DFT results

Task: estimate the PET-MAD-S 1.6 (machine-learned potential) result for orthorhombic ordered Zr$_{0.25}$Ti$_{1.75}$N in Amm2 (under uniaxial strain of -1% in the [001] direction).
Answer: lowest optical-branch frequency at the BZ center (negative for an imaginary mode) 120.6 cm⁻¹